DFT results

r²SCAN with a full core hole gives an O atom (neighbours Ga at 1.84 Å (which has 4 O), Zn at 1.94 Å (4 O), In at 2.14 Å (6 O); 3.08 Å from the defect) at an O vacancy (charge +2; the missing O was bonded to 1 Ga and 2 Zn; nearest metals Ga at 2.0 Å, Zn at 2.1 Å, Zn at 2.7 Å, Ga at 3.1 Å and Ga at 3.1 Å) in amorphous InGaZnO4 (cooled at 3 K/ps) (1 eV broadening, energy scale calibrated to ZnO's measured peak) (remark: not checked against measurements; a learned potential made the glass; the structure isn't a minimum in HSE06; includes a lasting rearrangement of the glass) a σ_peak (O K-edge absorption, 1st of 3 peaks) of 1.07 Mb, a σ_abs at O K-edge peak 2 of 3 of 0.49 Mb and an O K-edge XAS peak height (absolute cross section, 3rd of 3 peaks) of 0.34 Mb.